DFT results

compound & space group & method & remark & net magnetization [μ_B/atom] \\
\hline
Co3Ni & Pmma & r2SCAN & - & 1.5 \\
Mn₄Co₄Rh₄SnSb₃ & P4mm & r2SCAN & - & 1.4 \\
MnFeIr₂ & Cmcm & r2SCAN & - & 0.1 \\
Na2Th8(CN2)5N8 & R-3m & r2SCAN & - & 0.0 \\
RbPbCl3 & Pnma & PBEsol & - & 0.0 \\
NbBi & I4̄ & r2SCAN & - & 0.0 \\
MgZnSe2 & Pna21 & r2SCAN+rVV10 & - & 0.0 \\
CaRh₃Be₂ & P6/mmm & r2SCAN & - & 0.0 \\
Cs6K2Zr4Ti12O35Te & P1 & r2SCAN & - & 0.0 \\
Al10Si2O19 & Pm & r2SCAN & - & 0.0 \\
Ca₄CdO₅ & R3̄m & HSE06 & - & 0.0 \\
CaAgTlIn & Pmma & r2SCAN & - & 0.0 \\
ZnScZr₂N₂ & P6₃/mmc & r2SCAN & - & 0.0 \\
PdTl₂ & I4/mmm & r2SCAN & - & 0.0 \\
NaAgMgGeO₄ & Pc & r2SCAN & - & 0.0 \\
WAlB & I41/amd & r2SCAN & - & 0.0 \\
Ba₂RhGa & R3m & r2SCAN+rVV10 & the magnetic order is undecided & 0.1 \\
La₄Pd₆O₁₉ & I23 & r2SCAN & - & 0.1 \\
molybdenum ditelluride (MoTe₂) & P6̄2c & r2SCAN+D4 & - & 0.0 \\
In₂GeTe₆ & C2/c & r2SCANh & - & 0.0 \\
Sc₃B₅Bi & P6̄m2 & r2SCAN & - & 0.0 \\
Na4LiCu5O6F2 & P21/m & r2SCAN & the magnetic order is undecided & 0.0 \\
Hf₃ZrAsN₄Te & P3m1 & r2SCAN & - & 0.0 \\
lead metastannate (PbSnO₃) & Imma & r2SCAN & - & 0.0 \\